Simulation summary

- amorphous InGaZnO4 of low density (5.53 g/cm³), O atom (bonded to 3 In and 1 Ga; to 4 In without the defect; 3.84 Å from the defect) at an O vacancy holding one H (charge -1; as H on metal; the missing O was bonded to 4 In; nearest metals In at 1.9 Å, In at 2.0 Å, In at 2.5 Å, In at 2.7 Å and Ga at 3.6 Å): HSE06 on r²SCAN geometries (remark: such values missed their lab check; a learned potential made the glass; metals trap two of the electrons, and in HSE06 such forms are almost never as stable as charge +1; includes a lasting rearrangement of the glass) ¹⁷O quadrupole coupling C_Q (eQV_zz/h) 2.22 MHz